Calculated properties

zinc-blende CdTe (F-43m), F incorporated on the Te sublattice, net spin 1 μB at charge 0 and 0 μB at charge -1 / DD-r²SCAN (remark: one charge is never the lowest (negative U); it has rearranged away from the named sites; one vibration describes it poorly; from an extrapolated curve; such barriers missed their lab check, and real ones can be far lower) / classical barrier for electron capture at charge state 0 (configuration-coordinate diagram): 0.00 eV / classical thermal barrier for hole capture from the 1D configuration-coordinate model, starting charge state -1: 0.29 eV
EtOH adsorbed on hydroxylated MgO(111), with 13.1 bridging OH per nm², coverage 1.09 per nm², intact / rev-vdW-DF2//r²SCAN+rVV10 (remark: not checked against measurements) / adsorption energy, negative when adsorption is favourable: -0.58 eV
monoclinic HfO$_2$ (P2$_1$/c), defect pair of Zr incorporated on the Hf sublattice and Sn incorporated on the Hf sublattice, charge 0, atom: Sn with 7 O at 2.04 to 2.39 Å, part of the defect / r²SCAN ΔSCF (remark: such values missed their lab check, which had only other elements) / Sn 3d core-level shift with respect to Sn_Hf in the 0 charge state: 0.00 eV / initial-state contribution to the Sn 3d core-level shift relative to substitutional Sn on the Hf site in charge state 0: 0.01 eV / final-state contribution to the Sn 3d core-level shift relative to Sn on the Hf site in charge state 0: -0.01 eV
a-InZnO (In:Zn = 1:5), In atom (bonded to 5 O; 3.31 Å from the defect) at an O vacancy (charge +2; the missing O was bonded to 1 In and 3 Zn; nearest metals Zn at 2.0 Å, Zn at 2.2 Å, Zn at 2.5 Å, In at 2.6 Å and In at 3.3 Å) / LAK on r²SCAN geometries (remark: such values missed their lab check, which had only other elements; a learned potential made the glass) / nuclear quadrupole interaction constant C_Q(¹¹⁵In): -150 MHz
gaseous Mo(BCl2O)Cl4 / ωB97X-D3(BJ) / permanent electric dipole moment (μ): 0.93 D
alpha-quartz SiO$_2$ (P3$_2$21), defect pair of interstitial H and P incorporated on the Si sublattice, net spin 0 μB at charge 0 and 1 μB at charge -1 / DFT-r2SCAN (remark: one charge is never the lowest (negative U); one vibration describes it poorly; such values missed their lab check) / mean number of phonons emitted (Huang–Rhys factor) on relaxing in charge state 0 from the charge -1 geometry: 81 / effective phonon energy ħΩ in charge state 0, along the 0/-1 configuration coordinate: 25 meV / effective phonon energy ħΩ in charge state -1, along the 0/-1 configuration coordinate: 35 meV / PL band width W(0 K) for hole capture by the -1 state: 0.66 eV
a-InGaO (In:Ga = 3:1), O atom (bonded to 3 In and 1 Ga; to 4 In without the defect; 3.07 Å from the defect) at interstitial H (charge -1; as a hydroxyl; nearest metals In at 2.5 Å, In at 2.5 Å, In at 2.6 Å, In at 2.8 Å and In at 3.2 Å) / DFT-r2SCAN (remark: not checked against measurements; a learned potential made the glass; metals trap two of the electrons, and in HSE06 such forms are almost never as stable as charge +1; includes a lasting rearrangement of the glass; without the cell's charged background, about 0.2 eV higher per unit of positive charge; with the core hole its sign may differ) / O 1s binding energy shift in the initial-state approximation, relative to the O mean in the pristine film: 0.03 eV / initial-state O 1s core-level shift (CLS) from the same atom's binding energy in the pristine structure: -0.33 eV
vacuum-separated Hf$_{0.5}$Zr$_{0.5}$O$_2$ (101) slab containing 8 cation planes and constructed from the non-centrosymmetric orthorhombic structure (space group Pca2_1), polar axis c, Hf and Zr in alternate planes, with 1 × (O replaced by NH) on each face per 37 Å² cell / r²SCAN+rVV10 (remark: not checked against measurements; includes the effect of the field from its faces' net charge; the bare film is only metastable; it may have no barrier to the lower form; only metastable) / reaction energy ΔE per replacement of O with NH on the pristine film, consuming NH$_3$ and releasing H$_2$O (negative if favourable): 0.977 eV